DFT results

FeMn$_{2}$Pt$_{2}$Rh [P4/nmm] / r²SCAN (remark: the magnetic order is undecided) / maximum local moment m$_{max}$: 4.00 μB / saturation magnetic polarisation J$_{s}$: 0.00 T / spin polarization ratio at the Fermi energy (absolute value): 0.0 % / energetic preference for ferromagnetism over the lowest-lying alternative ordering: -93 meV per magnetic atom
europium(II) carbonate [R-3c] / r²SCAN / maximum local moment m$_{max}$: 6.76 μB / saturation magnetic polarisation J$_{s}$: 1.14 T / energetic preference for ferromagnetism over the lowest-lying alternative ordering: 2 meV per magnetic atom